Computed values

| formula | symmetry | system | experiment | functional | remark | result |
|---|---|---|---|---|---|---|
| eta-AuSn₄ | No. 68 | biaxially strained by +0.8% in the (010) plane | - | PBEsol | - | mean density of states in a window of roughly ±0.2 eV centred on EF 0.452 states/eV per atom; E_strained − E_unstrained 0.577 meV atom⁻¹; average in-plane normal stress (+ tensile, − compressive) 0.548 GPa |
| ScIrGa₂ | No. 63 | +3% [010] uniaxial strain, lateral dimensions fixed | - | r2SCAN | - | mean density of states in a window of roughly ±0.2 eV centred on EF 0.583 states/eV per atom; E_strained − E_unstrained 9.401 meV atom⁻¹; uniaxial stress σ (positive in tension) 5.675 GPa |
| CsCdBi | No. 129 | strained +3.6% in shear between [100] and [001] | - | HSE06 | - | mean density of states in a window of roughly ±0.2 eV centred on EF 0.062 states/eV per atom; E_strained − E_unstrained 0.884 meV atom⁻¹; shearing stress 0.206 GPa |
| MgNiTh₂N₄ | No. 25 | strained +1.5% in shear between [001] and [100] | - | r2SCAN+SOC | - | mean density of states in a window of roughly ±0.2 eV centred on EF 0.197 states/eV per atom; E_strained − E_unstrained 0.216 meV atom⁻¹; shearing stress 0.310 GPa |
| Y₅RuAl₄ | No. 123 | - | - | MS-PBEl | - | mean density of states in a window of roughly ±0.2 eV centred on EF 0.318 states/eV per atom |
| NiAuIn | No. 74 | - | - | r2SCAN | - | mean density of states in a window of roughly ±0.2 eV centred on EF 0.441 states/eV per atom |
| Mo₂Cu₃Ag₃ | No. 38 | constrained to the Mo₂Ru₃Ag₃ lattice | - | PBEsol | - | mean density of states in a window of roughly ±0.2 eV centred on EF 0.942 states/eV per atom |
| MoRh₆Si | No. 123 | - | - | r2SCAN+SOC | - | mean density of states in a window of roughly ±0.2 eV centred on EF 0.609 states/eV per atom |
| HfW₂NbSi₄ | No. 6 | - | - | HSE06 | - | mean density of states in a window of roughly ±0.2 eV centred on EF 0.331 states/eV per atom |
| D019 Fe₃Ga | No. 194 | biaxially strained by +0.8% in the (10-10) plane | unstrained Fe3Ga (Fm-3m): ordered moment = 2.18 μB (for Fe, 298 K, site D) | HSE06 | - | mean density of states in a window of roughly ±0.2 eV centred on EF 0.396 states/eV per atom; spin polarization ratio near the Fermi energy -29.81 %; highest spin moment of any atom 3.095 Bohr magnetons |
| CaMg₂Pt₃ | No. 123 | constrained to the CaMg₂Au₃ lattice | - | PBEsol | - | mean density of states in a window of roughly ±0.2 eV centred on EF 0.414 states/eV per atom |
| HgSnSe | No. 67 | - | - | r2SCAN | - | mean density of states in a window of roughly ±0.2 eV centred on EF 0.119 states/eV per atom |
| Nb₆Cr | No. 12 | uniaxially strained by -1% along [100] | - | optB86b-vdW | - | mean density of states in a window of roughly ±0.2 eV centred on EF 1.257 states/eV per atom |
| MgTaRh₂ | No. 123 | - | - | optB86b-vdW | - | mean density of states in a window of roughly ±0.2 eV centred on EF 0.762 states/eV per atom; average vF 3.894 10⁵ m/s |
| Ti₃Ge₄Si₂ | No. 21 | - | - | r2SCAN | - | mean density of states in a window of roughly ±0.2 eV centred on EF 0.413 states/eV per atom |
| W₄Ru₃ | No. 160 | - | - | HSE06 | - | mean density of states in a window of roughly ±0.2 eV centred on EF 0.527 states/eV per atom |
| NbVC | No. 65 | - | - | r2SCAN | - | mean density of states in a window of roughly ±0.2 eV centred on EF 0.596 states/eV per atom; unscreened plasma energy averaged over polarisation directions 3.621 eV; product of resistivity and electron mean free path, averaged over directions 13.34 10⁻¹⁶ Ω m² |
| ScNb2Zn6 | P6/mmm | - | - | r2SCAN | - | mean density of states in a window of roughly ±0.2 eV centred on EF 0.585 states/eV per atom |
| HfTe₂ | No. 186 | under an applied pressure of 6 GPa | - | r2SCAN+D3(BJ) | - | mean density of states in a window of roughly ±0.2 eV centred on EF 0.279 states/eV per atom |
| Pd₂Cu₃In₃ | No. 189 | - | - | HSE06 | - | mean density of states in a window of roughly ±0.2 eV centred on EF 0.153 states/eV per atom; Voigt–Reuss–Hill shear modulus 38.51 GPa; Hill Young's modulus EH 103.1 GPa; elastic modulus C11 144.5 GPa; elastic modulus C12 87.85 GPa; elastic modulus C13 90.85 GPa |
| MnOsAl | P4/nmm | -1% uniaxial strain along [100] | - | MS2 | - | mean density of states in a window of roughly ±0.2 eV centred on EF 0.742 states/eV per atom |
| RuCoPbO₆ | No. 149 | under an applied pressure of 2 GPa | - | LDA+U | - | mean density of states in a window of roughly ±0.2 eV centred on EF 0.523 states/eV per atom; spin polarization ratio near the Fermi energy 9.46 %; highest spin moment of any atom 0.432 Bohr magnetons |
| SrGaSi | P-6m2 | - | - | HSE06 | - | mean density of states in a window of roughly ±0.2 eV centred on EF 0.296 states/eV per atom; average vF 7.458 10⁵ m/s |
| LaTi2Zn | P4mm | - | - | LDA | - | mean density of states in a window of roughly ±0.2 eV centred on EF 1.174 states/eV per atom; average vF 2.850 10⁵ m/s |
| AlLaCu | No. 129 | - | - | optB88-vdW | - | mean density of states in a window of roughly ±0.2 eV centred on EF 0.717 states/eV per atom |
| MoIr | No. 187 | - | - | HSE06 | - | mean density of states in a window of roughly ±0.2 eV centred on EF 0.607 states/eV per atom; average vF 7.131 10⁵ m/s |
| Mo₃C₂ | No. 167 | - | - | vdW-DF3-opt2 | - | mean density of states in a window of roughly ±0.2 eV centred on EF 0.740 states/eV per atom |
| Hf₂V₂W₃ | No. 166 | constrained to the Ti₂V₂W₃ lattice | - | HSE06 | - | mean density of states in a window of roughly ±0.2 eV centred on EF 0.716 states/eV per atom |
| SrLaSi₄ | No. 119 | - | - | PBEsol | - | mean density of states in a window of roughly ±0.2 eV centred on EF 0.372 states/eV per atom; unscreened plasma energy averaged over polarisation directions 4.107 eV; basal-plane Drude plasma energy ħω_p 4.518 eV; Drude plasma frequency for light polarized along c 3.126 eV; product of resistivity and electron mean free path, averaged over directions 18.32 10⁻¹⁶ Ω m²; (ρλ)_ab 16.27 10⁻¹⁶ Ω m² |
| Nb2MoRu | Fm-3m | - | - | r2SCAN | - | mean density of states in a window of roughly ±0.2 eV centred on EF 0.447 states/eV per atom; average vF 4.260 10⁵ m/s |
| AlLaSn | No. 139 | - | - | HSE06 | doubtful: the average over energy may be far from the value at the Fermi level itself, and can even change the other way | mean density of states in a window of roughly ±0.2 eV centred on EF 0.477 states/eV per atom |
| HfPd2Si | P63/mmc | on the lattice of HfPd2Al | - | HSE06 | - | mean density of states in a window of roughly ±0.2 eV centred on EF 0.476 states/eV per atom |